Computed values

AgBi2CuIn2 in F222 by DFT-LDA (remark: doubtful: it includes the strain energy of another functional's geometry) => formation energy 0.1 eV/atom
Sc3Ga2N5 in Immm by r2SCAN meta-GGA => formation energy -1.3 eV/atom
Cu3Ge2Hg2NaS8 in C2 by r2SCAN meta-GGA => formation energy -0.5 eV/atom
magnesium orthogermanate in Fddd by HSE06 hybrid DFT => formation energy -2.3 eV/atom
HgSSn in P2_1/m by r2SCAN meta-GGA (remark: doubtful: it includes the strain energy of another functional's geometry) => formation energy -0.2 eV/atom
MgY3Ir3Zn2 in Amm2 by r2SCAN+SOC (remark: doubtful: it includes the strain energy of another functional's geometry) => formation energy -0.7 eV/atom
AgAlCoTi in P4mm by SOGGA (remark: doubtful: it includes the strain energy of another functional's geometry) => formation energy -0.3 eV/atom
Ag2Li11MgNi4 in Cm by r2SCAN meta-GGA => formation energy 0.1 eV/atom
Al8Co4IrRh3 in P4/mmm by r2SCAN meta-GGA (remark: doubtful) => formation energy -0.8 eV/atom
CSbTi2 in R-3m by SCAN+rVV10 (remark: doubtful: it includes the strain energy of another functional's geometry) => formation energy -0.8 eV/atom
ordered RhAs0.5Sb0.5 in P2_1/c by r2SCAN+SOC (remark: doubtful: it includes the strain energy of another functional's geometry) => formation energy -0.5 eV/atom
BaLa2MgO5 in Immm by r2SCAN meta-GGA => formation energy -3.4 eV/atom
Nb4Rh in R-3m by rev-vdW-DF2 (remark: doubtful: it includes the strain energy of another functional's geometry) => formation energy -0.2 eV/atom
PtSeSn in Pca2_1 by DFT (PBEsol) => formation energy -0.6 eV/atom
D019 SnTi3 by DFT (PBEsol) => formation energy -0.4 eV/atom
AuInNiSn in C2/m by r2SCAN meta-GGA => formation energy -0.2 eV/atom